Computed values

near-interface B_Si in SiO2/4H-SiC (polar faces) (in 4H-SiC at a depth of 1.5 Å from its C-face (000-1) interface with SiO2 (no. 2), 4 C in the site's first shell) was studied in hybrid DFT (HSE06) (remark: one site in one model; this method missed its lab check), where its effective correlation energy U (charge 0) equals 0.26 eV.
Within hybrid DFT (HSE06), interstitial O near the interface of SiO2 on the polar faces of Al0.25Ga0.75N (5.1 Å into the Al0.25Ga0.75N from interface 2, the N face, (000-1), of Al0.25Ga0.75N against SiO2, bonded to 2 Al + 2 Ga at charge +2, bonded to 3 Al at charge -2) (remark: one site in one model; includes a wider rearrangement of the stack; the defect moves or rebonds away from this site; this method missed its lab check) is found to have an effective correlation energy U (charge +1) of 0.46 eV and an effective correlation energy U (charge 0) of 1.66 eV.